- SnSe, isolated sheet, under an in-plane biaxial strain of -2%: DFT (PBEsol) (remark: doubtful: the k-points may have missed a band edge, or a crossing of bands) computed smallest direct gap 0.645 eV
- rhombohedral ordered PbS0.6Te0.4 (space group #166), (0001) biaxial strain, ε = +0.8%: DFT (PBEsol) mh* (harmonic average over directions) 0.117 m0, elastic strain energy 0.799 meV atom⁻¹, ⟨σ∥⟩ (tension positive) 0.578 GPa
- orthorhombic ordered W0.75Mo0.25O3 (space group #47): CHGNet 0.3.0 (machine-learned potential) lowest ω_opt(Γ) (< 0 if imaginary) -200.9 cm^-1
- Ta2WCrN2 (space group P4mm): r2SCAN meta-GGA formation energy from the elements -0.83 eV per atom
- orthorhombic ordered Ge0.125Si0.875 (space group #38): MACE-MPA-0 (machine-learned potential) V/N 20.8 Å³ per atom
- rhombohedral BiSb (space group #160): WC (remark: doubtful: it includes the strain energy of another functional's geometry) formation energy from the elements 0.01 eV per atom
- rhombohedral W2Ta3C5 (space group #166), (0001) biaxial strain, ε = +3%: r2SCAN meta-GGA a-axis lattice constant 3.224 angstrom, unit-cell edge length c 37.52 angstrom, mass density 14.31 g/cc, ⟨dNN⟩ 2.231 angstrom, shortest Ta nearest-neighbour distance 2.252 angstrom, maximum first-shell Ta–neighbour separation r_max 2.259 angstrom
- NaCl-type InTe, -3% axial strain along [001] at fixed cross-section: PET-OMat-S (machine-learned potential) elastic strain energy 7.162 meV atom⁻¹, axial stress under uniaxial loading (tensile positive) -2.582 GPa
- monoclinic Al2GaInSb4 (space group #6): PET-MAD-S 1.6 (machine-learned potential) formation energy from the elements -0.23 eV per atom
- tetragonal Ag2Sc (space group #139): DFT (PBEsol) a-axis lattice constant 3.503 angstrom, unit-cell edge length c 8.805 angstrom, mass density 8.014 g/cc, ⟨dNN⟩ 2.878 angstrom; vs lab value: a = 3.519, c = 8.992 Å (MoSi2 type)
- trigonal ordered Sn0.125Ge0.625Si0.25 (space group #156), -1.5% axial strain in the [0001] direction: GFN1-xTB (tight binding) D(E) averaged from about 0.2 eV below to about 0.2 eV above EF 0.105 states/eV per atom, elastic strain energy 1.961 meV atom⁻¹, axial stress under uniaxial loading (tensile positive) -1.676 GPa
- antiperovskite InY3C, (110) biaxial strain, ε = -1.2%: r2SCAN meta-GGA lowest ω_opt(Γ) (< 0 if imaginary) 98.94 cm^-1
- Mg3SSeTe (space group P3m1): DFT (PBE) lowest ω_opt(Γ) (< 0 if imaginary) 40.46 cm^-1, ε∞ (isotropic average) 4.848, long-wavelength index of refraction (isotropic average) 2.202
- TaSiGe (space group F222): MACE-MPA-0 (machine-learned potential) V/N 15.4 Å³ per atom
- HfZrSi2O8 (space group C222): DFT-LDA V/N 11.1 Å³ per atom
- trigonal ordered Sn0.25Si0.75 (space group #156): PET-MAD-S 1.6 (machine-learned potential) V/N 23.6 Å³ per atom